DFT results

compound, case, method, result
gaseous LaH2(OH)⁻, "doublet, anion of: dihydrido(hydroxo)lanthanum", ωB97X-D3(BJ), center-to-ligand La-H separation 2.227 Å; La–O distance 2.189 Å; H–La–H angle 109 °; angle between the La–H and La–O bonds 108 °
gaseous LaHCl2⁻, "doublet, anion of: dichlorohydridolanthanum", ωB97X-D3(BJ), La–H distance 2.197 Å; center-to-ligand La-Cl separation 2.676 Å; Cl–La–Cl angle 117 °; Cl-La-H bond angle (min.) 111 °; largest chlorine–lanthanum–hydrogen bond angle 112 °
gaseous LaH3, name: lanthanum trihydride, ωB97X-D3(BJ), center-to-ligand La-H separation 2.128 Å; H–La–H angle 113 °
gaseous LaH⁻, "doublet, anion of: lanthanum monohydride", ωB97X-D3(BJ), La–H distance 2.205 Å
gaseous LaHEt2, name: diethylhydridolanthanum, ωB97X-D3(BJ), center-to-ligand La-H separation 2.181 Å; center-to-ligand La-C separation 2.469 Å; C–La–C angle 113 °; angle between the La–C and La–H bonds 119 °